Relaxed structures from a DFT study of these cases:
- MoCl5 adsorbed on a full inhibitor layer of butanethiol (bound by BuSH → C4H9S* + ½ H2; 5.4 per nm²) on bare Pt(111)
- the reaction [C4H9S]* + MoCl5 → Cl* + [C4H9S]MoCl4 at a full inhibitor layer of butanethiol (bound by BuSH → C4H9S* + ½ H2; 5.4 per nm²) on bare Pt(111)
- the reaction MoCl5 → MoCl4* + Cl* at a full inhibitor layer of butanethiol (bound by BuSH → C4H9S* + ½ H2; 5.4 per nm²) on bare Pt(111)
- MoCl5 adsorbed on a full inhibitor layer of butanethiol (bound by BuSH → C4H9S* + ½ H2; 5.4 per nm²), less one molecule per cell, on bare Pt(111)
- the reaction [C4H9S]* + MoCl5 → Cl* + [C4H9S]MoCl4 at a full inhibitor layer of butanethiol (bound by BuSH → C4H9S* + ½ H2; 5.4 per nm²), less one molecule per cell, on bare Pt(111)
- the reaction MoCl5 → MoCl4* + Cl* at a full inhibitor layer of butanethiol (bound by BuSH → C4H9S* + ½ H2; 5.4 per nm²), less one molecule per cell, on bare Pt(111)

They can include metastable forms and reference structures, such as a clean host or a free molecule. Learned potentials proposed many of the starting structures, and made any amorphous part.

A slab (C36Cl5H81MoPt100S9, net moment 1.7 μB), relaxed in r2SCAN+rVV10 with the first 50 atoms held:
232
Lattice="13.878 0 0 -6.939 12.0187 0 0 0 30" pbc="T T F"
Pt 0 1.602 6
Pt 2.776 1.602 6
Pt 5.551 1.602 6
Pt 8.327 1.602 6
Pt 11.102 1.602 6
Pt -1.388 4.006 6
Pt 1.388 4.006 6
Pt 4.163 4.006 6
Pt 6.939 4.006 6
Pt 9.715 4.006 6
Pt -2.776 6.41 6
Pt 0 6.41 6
Pt 2.776 6.41 6
Pt 5.551 6.41 6
Pt 8.327 6.41 6
Pt -4.163 8.814 6
Pt -1.388 8.814 6
Pt 1.388 8.814 6
Pt 4.163 8.814 6
Pt 6.939 8.814 6
Pt -5.551 11.217 6
Pt -2.776 11.217 6
Pt 0 11.217 6
Pt 2.776 11.217 6
Pt 5.551 11.217 6
Pt 1.388 0.801 8.266
Pt 4.163 0.801 8.266
Pt 6.939 0.801 8.266
Pt 9.715 0.801 8.266
Pt 12.49 0.801 8.266
Pt 0 3.205 8.266
Pt 2.776 3.205 8.266
Pt 5.551 3.205 8.266
Pt 8.327 3.205 8.266
Pt 11.102 3.205 8.266
Pt -1.388 5.609 8.266
Pt 1.388 5.609 8.266
Pt 4.163 5.609 8.266
Pt 6.939 5.609 8.266
Pt 9.715 5.609 8.266
Pt -2.776 8.012 8.266
Pt 0 8.012 8.266
Pt 2.776 8.012 8.266
Pt 5.551 8.012 8.266
Pt 8.327 8.012 8.266
Pt -4.163 10.416 8.266
Pt -1.388 10.416 8.266
Pt 1.388 10.416 8.266
Pt 4.163 10.416 8.266
Pt 6.939 10.416 8.266
Pt 2.781 -0.001 10.494
Pt -1.353 2.37 10.467
Pt 4.16 2.383 10.477
Pt 6.993 2.402 10.546
Pt 9.719 2.419 10.547
Pt -2.754 4.805 10.494
Pt 0.045 4.783 10.47
Pt 2.787 4.805 10.511
Pt 5.572 4.807 10.495
Pt 8.34 4.782 10.51
Pt -4.153 7.2 10.493
Pt 1.441 7.204 10.474
Pt 6.913 7.216 10.523
Pt -0.001 9.57 10.495
Pt 8.316 9.582 10.509
Pt -1.376 11.968 10.499
Pt 1.377 11.968 10.541
Pt 4.175 11.974 10.512
Pt 6.936 12 10.508
Pt -1.416 7.234 10.587
Pt -2.81 9.616 10.611
Pt 2.853 9.628 10.584
Pt 1.413 2.39 10.678
Pt 4.192 7.207 10.677
Pt 5.583 9.604 10.735
Pt 5.578 1.565 12.679
Pt 11.13 1.586 12.683
Pt 4.18 3.941 12.702
Pt -1.31 3.951 12.684
Pt 8.36 6.31 12.677
Pt 0.058 6.351 12.715
Pt 1.445 8.743 12.708
Pt -5.538 11.178 12.705
Pt -4.068 8.769 12.842
Pt -0.022 11.099 12.842
Pt -2.807 11.184 12.847
Pt 0.058 1.592 12.894
Pt 2.784 1.588 12.94
Pt 8.312 1.556 12.858
Pt 1.429 3.926 12.946
Pt 6.965 3.906 12.86
Pt 9.795 3.928 12.903
Pt -2.655 6.349 12.869
Pt 2.859 6.39 12.897
Pt 5.587 6.381 12.937
Pt -1.326 8.675 12.934
Pt 2.813 11.159 12.912
Pt 6.945 8.821 12.958
Pt 5.583 11.146 12.981
Pt 4.184 8.776 13.119
S 12.826 0.674 14.639
S 1.7 5.437 14.638
S 8.444 8.175 14.553
S 8.822 0.308 14.68
S 3.468 0.355 14.728
S 6.022 4.898 14.668
S 10.431 5.238 14.699
S -0.836 9.976 14.744
H 1.033 8.476 15.071
H 5.759 1.021 15.201
S 3.763 8.739 15.332
H 10.154 2.208 15.361
H -1.868 3.51 15.359
H 3.55 4.144 15.52
H -1.202 5.139 15.571
C 4.804 1.158 15.72
H 4.56 2.224 15.706
C -2.09 4.519 15.722
C 0.489 9.176 15.716
H -4.413 10.071 15.678
H -6.169 11.49 15.701
H 8.101 4.522 15.798
H 5.768 7.511 15.824
C 9.804 1.305 15.86
C 0.095 0.262 16.023
C 2.853 4.859 15.955
C 7.231 5.13 16.047
C -4.95 9.187 16.027
H 6.001 9.247 16.007
H 1.18 9.971 16.005
H 10.664 0.693 16.128
H 7.546 6.175 16.074
H 0.683 1.174 16.17
H 3.405 5.767 16.226
C 5.313 8.424 16.217
H -3.218 7.967 16.391
H 8 9.482 16.522
H -0.817 7.708 16.586
H 8.094 2.246 16.769
H 1.669 3.311 16.862
C -4.105 8.31 16.935
C -0.094 8.463 16.924
C 4.843 0.614 17.14
C 8.918 1.584 17.065
C 2.064 4.301 17.124
H 1.567 7.118 17.075
H 5.705 10.978 17.12
H -1.701 11.611 17.138
H 0.681 11.878 17.106
H 6.149 3.653 17.161
H 10.298 4.119 17.217
C -2.56 4.515 17.17
H 9.206 7.411 17.207
H 2.972 10.905 17.158
C 6.552 4.662 17.325
H 1.196 4.939 17.316
C 6.206 11.943 17.253
H 12.341 0.661 17.355
H 5.689 5.3 17.548
H -2.617 5.545 17.543
H -4.091 11.902 17.473
H -0.636 9.173 17.561
C 8.378 0.328 17.742
H 5.58 1.216 17.688
H 3.015 1.608 17.691
H 12.227 2.648 17.701
C 1.01 7.791 17.736
C 5.034 8.29 17.709
H 9.529 2.136 17.791
C 3.512 0.651 17.883
H 4.405 7.408 17.884
H -2.962 9.827 17.941
H -0.628 4.036 17.995
H 6.983 7.439 17.991
C -1.66 3.68 18.074
H 1.726 8.549 18.067
H 4.455 9.146 18.074
C 2.533 11.342 18.061
H 3.797 3.617 18.223
C -3.686 9.049 18.205
H 8.413 4.105 18.254
C 2.901 4.223 18.4
C 7.491 4.623 18.53
C 6.336 8.164 18.497
H 6.87 9.12 18.459
H -6.073 11.197 18.498
C -6.865 11.952 18.547
H 0.587 0.898 18.633
H 3.26 5.231 18.644
H -4.552 9.569 18.631
H 3.338 11.807 18.637
H 7.864 0.609 18.663
H -0.247 6.275 18.653
H 2.13 10.527 18.658
H 7.784 5.641 18.806
H -2.255 7.553 18.833
C 0.476 7.044 18.947
C -3.095 8.113 19.247
C 3.694 0.441 19.379
H 1.768 2.645 19.365
H 6.647 2.869 19.485
C -2.11 3.708 19.528
H 1.284 6.558 19.496
H 10.753 3.317 19.638
C 2.113 3.66 19.575
H -3.842 7.391 19.589
H -0.016 7.732 19.637
H -2.692 11.541 19.586
C 6.852 3.917 19.719
H 5.589 10.777 19.701
H 4.268 1.26 19.82
H 1.233 4.271 19.785
C 6.136 11.721 19.771
H 2.737 0.385 19.9
H 12.333 0.497 19.88
H -2.102 4.729 19.919
C 6.132 7.752 19.947
H 5.906 4.389 19.999
H 5.597 6.8 20.009
H -2.725 8.662 20.114
H -1.456 3.104 20.16
Cl -0.083 10.547 20.448
H 2.719 3.622 20.481
H 7.086 7.634 20.465
H 5.543 8.49 20.494
H 7.504 3.934 20.593
H 6.724 11.692 20.689
Cl 2.75 8.978 20.845
Cl 8.988 0.926 21.147
Mo 1.844 10.797 21.87
Cl 3.821 11.046 23.085
Cl 0.598 10.439 23.686

A slab (C36Cl5H81MoPt100S9, net moment 1.7 μB), relaxed in r2SCAN+rVV10 with the first 50 atoms held:
232
Lattice="13.878 0 0 -6.939 12.0187 0 0 0 30" pbc="T T F"
Pt 0 1.602 6
Pt 2.776 1.602 6
Pt 5.551 1.602 6
Pt 8.327 1.602 6
Pt 11.102 1.602 6
Pt -1.388 4.006 6
Pt 1.388 4.006 6
Pt 4.163 4.006 6
Pt 6.939 4.006 6
Pt 9.715 4.006 6
Pt -2.776 6.41 6
Pt 0 6.41 6
Pt 2.776 6.41 6
Pt 5.551 6.41 6
Pt 8.327 6.41 6
Pt -4.163 8.814 6
Pt -1.388 8.814 6
Pt 1.388 8.814 6
Pt 4.163 8.814 6
Pt 6.939 8.814 6
Pt -5.551 11.217 6
Pt -2.776 11.217 6
Pt 0 11.217 6
Pt 2.776 11.217 6
Pt 5.551 11.217 6
Pt 1.388 0.801 8.266
Pt 4.163 0.801 8.266
Pt 6.939 0.801 8.266
Pt 9.715 0.801 8.266
Pt 12.49 0.801 8.266
Pt 0 3.205 8.266
Pt 2.776 3.205 8.266
Pt 5.551 3.205 8.266
Pt 8.327 3.205 8.266
Pt 11.102 3.205 8.266
Pt -1.388 5.609 8.266
Pt 1.388 5.609 8.266
Pt 4.163 5.609 8.266
Pt 6.939 5.609 8.266
Pt 9.715 5.609 8.266
Pt -2.776 8.012 8.266
Pt 0 8.012 8.266
Pt 2.776 8.012 8.266
Pt 5.551 8.012 8.266
Pt 8.327 8.012 8.266
Pt -4.163 10.416 8.266
Pt -1.388 10.416 8.266
Pt 1.388 10.416 8.266
Pt 4.163 10.416 8.266
Pt 6.939 10.416 8.266
Pt -1.352 2.369 10.467
Pt 4.161 2.382 10.477
Pt 6.994 2.401 10.547
Pt 9.72 2.419 10.547
Pt -2.753 4.804 10.494
Pt 0.046 4.781 10.469
Pt 2.788 4.803 10.511
Pt 5.573 4.805 10.495
Pt 8.341 4.781 10.509
Pt -4.154 7.2 10.493
Pt 1.442 7.203 10.473
Pt 6.915 7.214 10.523
Pt 0 9.568 10.494
Pt 8.317 9.582 10.508
Pt -4.157 12.017 10.493
Pt -1.375 11.967 10.5
Pt 1.378 11.967 10.541
Pt 4.176 11.973 10.511
Pt 6.937 11.999 10.508
Pt -1.416 7.233 10.586
Pt -2.808 9.615 10.61
Pt 2.854 9.627 10.584
Pt 1.415 2.389 10.678
Pt 4.194 7.205 10.678
Pt 5.583 9.603 10.732
Pt 5.58 1.562 12.679
Pt 11.132 1.583 12.682
Pt -1.307 3.949 12.685
Pt 4.182 3.938 12.702
Pt 0.061 6.347 12.711
Pt 8.362 6.304 12.678
Pt 1.446 8.74 12.707
Pt -5.536 11.176 12.704
Pt -4.065 8.768 12.839
Pt -0.021 11.096 12.842
Pt -2.804 11.182 12.846
Pt 0.061 1.59 12.892
Pt 2.786 1.586 12.94
Pt 8.314 1.553 12.858
Pt 1.43 3.924 12.946
Pt 6.966 3.903 12.862
Pt 9.798 3.924 12.902
Pt -2.651 6.346 12.869
Pt 2.86 6.387 12.897
Pt 5.587 6.378 12.937
Pt -1.324 8.672 12.934
Pt 2.814 11.155 12.91
Pt 6.947 8.818 12.952
Pt 5.584 11.143 12.978
Pt 4.185 8.774 13.118
S 8.443 8.168 14.545
S 12.829 0.672 14.636
S 1.702 5.433 14.64
S 3.468 0.35 14.728
S 8.827 0.304 14.678
S 6.022 4.897 14.668
S 10.43 5.234 14.697
S -0.832 9.971 14.745
H 1.03 8.462 15.075
H 5.76 1.007 15.206
S 3.767 8.727 15.331
H 10.173 2.197 15.351
H -1.892 3.497 15.389
H 3.546 4.134 15.529
H -1.2 5.119 15.566
C 4.804 1.151 15.721
H 4.566 2.218 15.704
C -2.097 4.516 15.731
C 0.495 9.172 15.716
H -4.43 10.068 15.675
H -6.198 11.452 15.71
H 8.102 4.536 15.804
H 5.809 7.561 15.819
C 9.815 1.3 15.855
C 0.093 0.251 16.021
C 2.851 4.854 15.959
C -4.956 9.176 16.021
H 5.985 9.302 16.02
H 1.192 9.966 15.992
H 10.668 0.681 16.129
C 7.225 5.134 16.051
H 7.529 6.182 16.084
H 0.71 1.145 16.151
H 3.405 5.761 16.229
C 5.324 8.454 16.217
H -3.209 7.975 16.379
H 7.992 9.458 16.52
H -0.816 7.723 16.612
H 8.114 2.264 16.755
H 1.666 3.31 16.874
C -4.1 8.306 16.926
C -0.083 8.475 16.936
C 4.837 0.611 17.144
C 8.929 1.595 17.057
C 2.057 4.303 17.13
H 1.565 7.113 17.086
H 5.659 11.029 17.137
H -1.715 11.605 17.145
H 0.674 11.903 17.099
H 6.151 3.645 17.156
H 10.281 4.176 17.231
C -2.57 4.553 17.178
H 9.222 7.399 17.195
H 2.952 10.905 17.156
C 6.543 4.656 17.324
H 1.186 4.941 17.313
C 6.197 11.975 17.258
H 12.363 0.725 17.355
H 5.673 5.286 17.542
H -2.612 5.592 17.525
H -4.107 11.923 17.471
H -0.613 9.195 17.572
C 8.374 0.347 17.735
H 5.578 1.208 17.69
H 3.022 1.626 17.696
C 1.024 7.801 17.744
C 5.042 8.298 17.707
H 9.544 2.144 17.782
H 12.181 2.686 17.766
C 3.506 0.661 17.885
H 4.43 7.402 17.869
H -2.975 9.834 17.933
H -0.652 4.063 18.028
H 7.002 7.472 17.997
C -1.69 3.727 18.108
H 1.752 8.554 18.056
H 4.446 9.138 18.08
C 2.516 11.348 18.058
H 3.789 3.637 18.241
C -3.691 9.049 18.195
H 8.397 4.105 18.272
C 2.888 4.238 18.41
C 7.472 4.625 18.537
C 6.342 8.188 18.501
H 6.862 9.152 18.468
H -6.096 11.192 18.499
C -6.869 11.966 18.549
H 0.606 0.899 18.632
H 3.239 5.25 18.649
H -4.563 9.558 18.621
H 3.327 11.805 18.634
H 7.862 0.635 18.656
H -0.234 6.305 18.694
H 2.102 10.54 18.657
H 7.763 5.645 18.809
H -2.237 7.575 18.83
C 0.495 7.075 18.97
C -3.09 8.119 19.238
C 3.682 0.444 19.381
H 1.764 2.657 19.381
H 6.62 2.877 19.496
H 1.305 6.593 19.52
C 2.099 3.677 19.584
C -2.151 3.804 19.557
H -3.827 7.384 19.574
H -2.721 11.534 19.586
H 10.704 3.435 19.667
C 6.823 3.927 19.725
H 0.012 7.775 19.654
H 5.565 10.823 19.71
H 4.27 1.252 19.826
H 1.213 4.282 19.786
C 6.129 11.757 19.775
H 2.723 0.405 19.9
H 12.34 0.548 19.88
H -2.129 4.835 19.919
C 6.136 7.77 19.949
H 5.875 4.4 19.992
H 5.619 6.809 20.007
H -2.736 8.672 20.11
H -1.515 3.207 20.213
H 2.7 3.65 20.494
H 7.088 7.67 20.473
H 5.531 8.498 20.492
Cl -0.072 10.611 20.477
H 7.467 3.95 20.604
H 6.717 11.723 20.693
Cl 2.758 9.034 20.864
Cl 9.024 0.984 21.129
Mo 1.868 10.866 21.88
Cl 3.852 11.115 23.083
Cl 0.633 10.531 23.707

A slab (C36Cl5H81MoPt100S9, net moment 0.7 μB), relaxed in r2SCAN+rVV10 with the first 50 atoms held:
232
Lattice="13.878 0 0 -6.939 12.0187 0 0 0 30" pbc="T T F"
Pt 0 1.602 6
Pt 2.776 1.602 6
Pt 5.551 1.602 6
Pt 8.327 1.602 6
Pt 11.102 1.602 6
Pt -1.388 4.006 6
Pt 1.388 4.006 6
Pt 4.163 4.006 6
Pt 6.939 4.006 6
Pt 9.715 4.006 6
Pt -2.776 6.41 6
Pt 0 6.41 6
Pt 2.776 6.41 6
Pt 5.551 6.41 6
Pt 8.327 6.41 6
Pt -4.163 8.814 6
Pt -1.388 8.814 6
Pt 1.388 8.814 6
Pt 4.163 8.814 6
Pt 6.939 8.814 6
Pt -5.551 11.217 6
Pt -2.776 11.217 6
Pt 0 11.217 6
Pt 2.776 11.217 6
Pt 5.551 11.217 6
Pt 1.388 0.801 8.266
Pt 4.163 0.801 8.266
Pt 6.939 0.801 8.266
Pt 9.715 0.801 8.266
Pt 12.49 0.801 8.266
Pt 0 3.205 8.266
Pt 2.776 3.205 8.266
Pt 5.551 3.205 8.266
Pt 8.327 3.205 8.266
Pt 11.102 3.205 8.266
Pt -1.388 5.609 8.266
Pt 1.388 5.609 8.266
Pt 4.163 5.609 8.266
Pt 6.939 5.609 8.266
Pt 9.715 5.609 8.266
Pt -2.776 8.012 8.266
Pt 0 8.012 8.266
Pt 2.776 8.012 8.266
Pt 5.551 8.012 8.266
Pt 8.327 8.012 8.266
Pt -4.163 10.416 8.266
Pt -1.388 10.416 8.266
Pt 1.388 10.416 8.266
Pt 4.163 10.416 8.266
Pt 6.939 10.416 8.266
Pt 8.345 0.007 10.491
Pt 11.133 0.002 10.505
Pt 12.478 2.349 10.543
Pt 4.202 2.359 10.502
Pt -2.76 4.789 10.502
Pt 0.03 4.816 10.53
Pt 2.796 4.791 10.503
Pt 5.57 4.799 10.48
Pt 8.347 4.799 10.536
Pt -4.156 7.218 10.496
Pt -1.413 7.199 10.509
Pt 1.418 7.19 10.481
Pt 6.926 7.207 10.495
Pt -5.55 9.613 10.52
Pt -0.002 9.608 10.476
Pt 2.796 9.571 10.508
Pt -6.919 12.012 10.508
Pt 1.404 2.432 10.575
Pt 6.992 2.396 10.584
Pt 9.769 2.418 10.629
Pt -2.781 9.614 10.621
Pt 5.561 9.58 10.64
Pt -4.14 11.993 10.551
Pt -1.378 12.013 10.571
Pt 4.177 7.196 10.662
Pt -1.298 3.935 12.692
Pt 4.185 3.926 12.716
Pt 8.328 6.327 12.723
Pt 1.499 8.819 12.729
Pt 2.832 11.161 12.693
Pt 0.203 1.649 12.776
Pt 8.28 1.64 12.843
Pt 6.935 3.981 12.829
Pt 0.009 6.326 12.75
Pt -2.684 6.406 12.798
Pt -1.446 8.88 12.805
Pt 5.556 11.064 12.816
Pt -5.468 11.232 12.789
Pt 0.063 11.196 12.771
Pt 2.885 1.568 12.88
Pt 9.768 4.023 12.93
Pt 2.831 6.367 12.892
Pt 5.521 6.4 12.891
Pt 6.888 8.785 12.876
Pt -4.078 8.877 12.859
Pt 5.577 1.551 12.955
Pt 1.504 3.931 12.952
Pt 4.15 8.759 13.097
Pt -2.725 11.246 13.059
Pt 11.021 1.676 13.18
S 12.736 0.757 14.289
S -0.032 7.993 14.305
S 8.382 7.98 14.387
S 5.865 4.94 14.592
S 9.438 0.984 14.722
S 1.864 5.347 14.727
S 10.426 5.343 14.705
Cl 0.175 11.054 15.131
Cl -5.803 11.171 15.086
S 3.477 9.095 15.224
Mo 4.862 0.092 15.361
Cl 6.165 2.066 15.363
H -2.026 3.557 15.408
H -1.15 5.068 15.389
C -2.088 4.605 15.694
H 9.042 3.1 15.806
H 7.912 4.695 15.82
H 3.54 4.008 15.915
C 6.978 5.213 16.037
H -1.596 7.535 15.995
C -0.505 7.537 16.035
H 5.189 7.609 16.02
Cl -2.846 9.977 16.015
C 12.967 1.165 16.074
S 3.071 1.354 16.059
H 0.121 1.522 16.111
C 3.035 4.958 16.085
H 3.763 5.773 16.062
H 7.178 6.277 16.069
H -0.121 6.52 16.131
H 12.304 2.012 16.23
C 9.466 2.157 16.151
C 8.333 8.289 16.239
H 5.642 9.309 16.243
H 10.527 2.313 16.337
C 4.821 8.592 16.332
H -5.313 9.348 16.294
H 7.286 8.142 16.504
H -3.579 7.667 16.781
H 4.808 11.575 16.815
H 9.101 6.398 16.94
H -0.295 9.453 16.998
H 6.526 11.333 17.042
C 12.677 0.07 17.078
H 5.889 3.722 17.144
C 9.272 7.464 17.088
C 0.034 8.424 17.134
H 1.13 8.422 17.108
C -2.397 4.809 17.172
C 6.306 4.719 17.308
H 1.619 11.533 17.306
C 8.802 1.651 17.429
H 7.718 1.753 17.368
H 1.542 4.113 17.362
H 10.521 4.335 17.412
C 2.22 4.974 17.367
H -2.531 5.875 17.373
H 1.59 5.872 17.377
H 1.398 0.386 17.456
H 5.459 5.366 17.542
C 2.46 0.587 17.609
H 10.185 0.017 17.696
C 4.266 8.548 17.75
H -3.966 11.655 17.718
Cl 5.623 0.057 17.752
H -1.049 3.254 17.826
H 3.442 7.824 17.79
C 9.134 0.236 17.889
H -0.408 4.867 17.967
H 3.82 9.519 17.997
C -1.316 4.275 18.103
H 9.137 2.346 18.212
H 8.197 4.202 18.186
C 12.598 0.678 18.48
H 11.754 1.376 18.528
C 7.255 4.659 18.502
H 5.768 7.218 18.519
C -0.474 7.932 18.489
H -1.57 7.982 18.491
H -5.194 9.913 18.527
C 3.055 4.962 18.641
H 3.758 5.8 18.619
H -0.21 6.878 18.634
C 9.106 7.781 18.581
H -0.38 1.279 18.66
H 3.661 4.054 18.677
H 6.139 8.914 18.736
H -3.488 9.538 18.721
C 2.679 1.467 18.825
H 3.708 1.836 18.825
H 2.016 2.339 18.78
H 7.507 5.669 18.833
C 5.324 8.184 18.785
H 8.088 7.521 18.886
C -4.494 9.218 18.998
H 9.768 7.103 19.133
H 6.41 2.85 19.343
C 8.839 0.064 19.372
H 4.621 11.059 19.437
H -0.198 9.818 19.505
H 7.789 0.28 19.582
C -1.75 4.319 19.56
C 0.081 8.77 19.632
H 6.378 10.978 19.586
C 5.522 11.656 19.578
H 11.222 3.725 19.716
C 6.661 3.866 19.659
H 1.173 8.715 19.656
H 2.101 11.063 19.707
H 1.433 4.28 19.909
C 2.183 5.073 19.884
H -1.97 5.344 19.871
H 1.651 6.029 19.904
H 9.452 0.742 19.975
H 5.745 4.337 20.027
H 1.447 0.215 20.081
C 2.435 0.689 20.115
H -4.604 9.328 20.079
H -0.977 3.927 20.224
C 4.77 8.117 20.202
H -3.774 11.895 20.166
H 3.974 7.372 20.277
H 7.359 3.799 20.496
H 4.349 9.077 20.507
H 12.398 0.108 20.561
H -0.294 8.427 20.599
H 2.774 4.998 20.799
H 5.546 7.849 20.922
C 2.542 1.568 21.354
H 3.514 2.067 21.393
H 1.773 2.343 21.356
H 2.43 0.984 22.27

A slab (C36Cl5H81MoPt100S9, net moment 1 μB), relaxed in r2SCAN+rVV10 with the first 50 atoms held:
232
Lattice="13.878 0 0 -6.939 12.0187 0 0 0 30" pbc="T T F"
Pt 0 1.602 6
Pt 2.776 1.602 6
Pt 5.551 1.602 6
Pt 8.327 1.602 6
Pt 11.102 1.602 6
Pt -1.388 4.006 6
Pt 1.388 4.006 6
Pt 4.163 4.006 6
Pt 6.939 4.006 6
Pt 9.715 4.006 6
Pt -2.776 6.41 6
Pt 0 6.41 6
Pt 2.776 6.41 6
Pt 5.551 6.41 6
Pt 8.327 6.41 6
Pt -4.163 8.814 6
Pt -1.388 8.814 6
Pt 1.388 8.814 6
Pt 4.163 8.814 6
Pt 6.939 8.814 6
Pt -5.551 11.217 6
Pt -2.776 11.217 6
Pt 0 11.217 6
Pt 2.776 11.217 6
Pt 5.551 11.217 6
Pt 1.388 0.801 8.266
Pt 4.163 0.801 8.266
Pt 6.939 0.801 8.266
Pt 9.715 0.801 8.266
Pt 12.49 0.801 8.266
Pt 0 3.205 8.266
Pt 2.776 3.205 8.266
Pt 5.551 3.205 8.266
Pt 8.327 3.205 8.266
Pt 11.102 3.205 8.266
Pt -1.388 5.609 8.266
Pt 1.388 5.609 8.266
Pt 4.163 5.609 8.266
Pt 6.939 5.609 8.266
Pt 9.715 5.609 8.266
Pt -2.776 8.012 8.266
Pt 0 8.012 8.266
Pt 2.776 8.012 8.266
Pt 5.551 8.012 8.266
Pt 8.327 8.012 8.266
Pt -4.163 10.416 8.266
Pt -1.388 10.416 8.266
Pt 1.388 10.416 8.266
Pt 4.163 10.416 8.266
Pt 6.939 10.416 8.266
Pt 8.359 0.008 10.491
Pt 4.175 2.344 10.535
Pt 12.503 2.351 10.52
Pt -2.761 4.782 10.498
Pt 0.06 4.817 10.52
Pt 2.804 4.79 10.514
Pt 5.555 4.79 10.489
Pt 8.332 4.786 10.538
Pt -1.412 7.187 10.498
Pt 1.435 7.195 10.478
Pt 6.927 7.191 10.495
Pt 9.716 7.205 10.489
Pt -5.554 9.621 10.505
Pt 0.016 9.6 10.476
Pt -6.927 12.008 10.509
Pt -1.373 11.999 10.547
Pt 4.188 12.008 10.508
Pt 2.788 0.008 10.602
Pt 1.431 2.425 10.626
Pt 6.965 2.4 10.559
Pt 9.77 2.416 10.62
Pt -2.785 9.619 10.581
Pt 2.81 9.585 10.568
Pt 5.562 9.561 10.633
Pt 4.189 7.187 10.699
Pt 4.177 3.912 12.726
Pt -1.264 3.964 12.669
Pt 0.016 6.32 12.749
Pt 8.318 6.283 12.713
Pt 0.042 11.185 12.75
Pt 0.193 1.634 12.78
Pt 8.193 1.655 12.785
Pt -2.692 6.388 12.782
Pt 1.503 8.77 12.759
Pt -4.084 8.871 12.794
Pt -1.455 8.868 12.762
Pt 5.549 11.046 12.811
Pt 2.838 11.066 12.765
Pt -5.496 11.207 12.793
Pt 6.885 3.929 12.858
Pt 9.757 3.987 12.929
Pt 2.833 6.341 12.909
Pt 5.535 6.35 12.95
Pt 6.876 8.763 12.861
Pt 5.544 1.553 12.96
Pt 11.134 1.694 13
Pt 1.51 3.925 13.003
Pt -2.701 11.266 12.994
Pt 2.849 1.553 13.151
Pt 4.168 8.691 13.171
S 9.534 0.779 14.346
S 12.73 0.766 14.332
S -0.057 8 14.29
S 8.402 7.977 14.324
S 5.98 4.896 14.677
S 10.422 5.312 14.682
S 1.889 5.384 14.78
Cl 0.363 10.974 15.117
Cl -5.813 11.21 15.093
H -1.851 3.621 15.204
Mo 5.298 0.332 15.328
S 3.528 8.98 15.316
S 3.389 1.776 15.429
H -1.18 5.215 15.414
C -2.055 4.604 15.626
Cl -2.798 10.274 15.575
H 7.853 6.024 15.692
H 7.952 4.284 15.811
C 7.289 5.138 15.941
H 3.917 5.926 15.888
H 0.14 1.814 15.979
Cl 6.584 2.188 16.043
H -1.546 7.418 16.011
C -0.464 7.57 16.047
C 9.654 1.405 16.099
C 13.019 1.387 16.056
H 9.068 2.324 16.071
H 3.547 4.196 16.118
C 3.133 5.206 16.124
H 5.74 9.508 16.124
H 10.702 1.649 16.224
H 12.33 2.218 16.182
H 0.048 6.613 16.166
H 5.375 7.776 16.242
C 8.326 8.263 16.162
H 8.292 9.348 16.222
C 4.97 8.781 16.396
H 7.36 7.857 16.456
H -3.464 8.031 16.592
H 1.475 1.132 16.799
C 2.546 1.113 16.939
H 9.446 6.593 16.882
C -4.422 7.677 16.976
H -0.575 9.496 17.006
H 2.856 0.078 17.06
H 8.12 0.236 17.05
C -2.385 4.587 17.114
C -0.056 8.547 17.128
H 1.019 8.749 17.066
H 2.769 11.508 17.075
H 6.653 11.605 17.087
H 4.931 11.937 17.129
C 9.18 0.445 17.169
C 12.857 0.388 17.182
H 10.782 3.782 17.342
C 6.663 5.16 17.323
H 2.019 6.571 17.343
H 5.826 4.455 17.35
H -2.892 5.518 17.384
C 2.44 5.562 17.428
H 6.243 6.149 17.527
H 1.596 4.883 17.591
H -0.569 3.58 17.723
H -0.49 5.317 17.76
C 4.509 8.957 17.84
Cl -1.417 11.933 17.772
H 4.022 2.253 18.027
C -1.142 4.473 17.987
H 3.677 8.271 18.04
H 4.103 9.966 17.976
C 2.968 1.973 18.123
H 2.383 2.899 18.127
H 8.046 3.777 18.167
H -5.11 10.157 18.224
C 7.648 4.766 18.417
H 8.502 5.449 18.432
H -3.386 9.892 18.429
C 13.027 1.103 18.522
H 0.12 1.607 18.541
H 4.197 6.201 18.5
H -1.483 7.746 18.527
C -0.409 7.971 18.501
C -4.56 8.06 18.455
C 9.376 1.04 18.561
H 8.768 1.947 18.64
H 12.282 1.896 18.599
C 3.36 5.511 18.644
H 6.092 7.749 18.647
H 10.415 1.346 18.709
H 3.802 4.516 18.733
H 0.11 7.02 18.657
C -4.371 9.543 18.747
H 6.416 9.464 18.692
H 8.343 7.725 18.824
C 5.628 8.719 18.847
H -3.815 7.484 19.018
H 3.418 0.338 19.421
C 2.791 1.232 19.448
C -1.477 4.48 19.471
H -0.589 9.874 19.514
H 0.964 11.816 19.533
C 8.956 0.06 19.648
H 1.758 0.887 19.556
C -0.056 8.929 19.629
H 1.014 9.152 19.624
H 2.598 11.153 19.586
C 12.903 0.176 19.718
H 11.692 3.687 19.725
H 6.737 11.423 19.706
H 4.993 11.696 19.719
H 6.165 4.007 19.797
C 6.99 4.724 19.789
H -1.933 5.431 19.757
H -4.476 9.745 19.816
C 2.612 5.865 19.922
H 2.239 6.892 19.892
H -0.585 4.34 20.086
H 1.748 5.208 20.061
H 6.583 5.702 20.063
C 5.146 8.744 20.291
H 4.444 7.929 20.476
H 4.632 9.678 20.525
H 9.101 0.481 20.645
C 3.173 2.1 20.639
H 4.214 2.424 20.559
H 7.698 4.428 20.565
H -0.306 8.502 20.603
H 12.997 0.729 20.655
H 2.55 2.996 20.696
H 3.25 5.763 20.803
H 5.977 8.638 20.991
H 3.066 1.557 21.579
